[r2SCAN] AlB2CoFe (Amm2, No. 38): average interband dielectric loss factor ε″ over the 800–2500 nm band = 20